* InAu₂ [Cmc2₁, No. 36]: r²SCAN average QTAIM atomic volume of Au 21.5 Å^3, average QTAIM atomic volume of In 17.2 Å^3
* PbLiNaO₃ [C2/m, No. 12]: r²SCAN average QTAIM atomic volume of Na 7.8 Å^3, average QTAIM atomic volume of Li 3.5 Å^3, average QTAIM atomic volume of Pb 13.8 Å^3, average QTAIM atomic volume of O 15.7 Å^3
* LiNi(SO4)2 [P1]: r2SCAN+U average QTAIM atomic volume of Li 3.1 Å^3, average QTAIM atomic volume of Ni 8.3 Å^3, average QTAIM atomic volume of S 3.5 Å^3, average QTAIM atomic volume of O 15.1 Å^3
* C10H12As2Cl4O2S2 [P21/c]: r2SCAN+rVV10 average QTAIM atomic volume of C 9.1 Å^3, average QTAIM atomic volume of H 6.2 Å^3, average QTAIM atomic volume of As 19.1 Å^3, average QTAIM atomic volume of O 12.2 Å^3, average QTAIM atomic volume of S 28.3 Å^3, average QTAIM atomic volume of Cl 31.3 Å^3